Computed values

a mean-field microkinetic model on r²SCAN+rVV10//rev-vdW-DF2 (worse than guessing on published processes) gives thermal ALD of TiSi2 on Si-terminated C49-TiSi2(021) (axes a < c < b) from Ti(N(CH3)2)4, then SiCl4, then H2 (doses: 10 Pa for 2 s then 100 Pa for 10 s then 100 Pa for 10 s, with 5 s purges) (remark: this model missed its lab check; the model has no sink for the precursor's carbon, so any that stays limits growth; no growth of TiSi2, with solid TiN favoured; that may be false, as this functional puts deposition too far uphill) a net Si growth per cycle (100 °C) of 0.00 atoms/nm², a net Ti growth per cycle (100 °C) of 0.00 atoms/nm², a net Si growth per cycle (200 °C) of 0.00 atoms/nm², a net Ti growth per cycle (200 °C) of 0.00 atoms/nm², a net Si growth per cycle (300 °C) of 0.00 atoms/nm² and a net Ti growth per cycle (300 °C) of 0.00 atoms/nm².